{"compound": "cubic Ti₃NiGa₂C", "space_group": "Fd3̄m, No. 227", "method": "r2SCAN", "EFG tensor eigenvalue V_zz for Ti [×10²¹ V/m²]": -6.01, "EFG asymmetry parameter η at the Ti site": 0.32, "absolute value of eQV_zz/h at the titanium nucleus [MHz]": 35.9, "Ti NQR frequency ν_NQR (highest line) [MHz]": 7.61, "EFG tensor eigenvalue V_zz for Ni [×10²¹ V/m²]": -1.62, "EFG asymmetry parameter η at the Ni site": 0.00}
{"compound": "C4HBr2NO2", "space_group": "P21/c", "method": "r2SCAN+rVV10", "EFG tensor eigenvalue V_zz for H [×10²¹ V/m²]": 3.00, "EFG asymmetry parameter η at the H site": 0.16, "absolute value of eQV_zz/h at the hydrogen nucleus [MHz]": 0.208, "H NQR frequency ν_NQR (highest line) [MHz]": 0.164, "EFG tensor eigenvalue V_zz for N [×10²¹ V/m²]": -6.75, "EFG asymmetry parameter η at the N site": 0.22}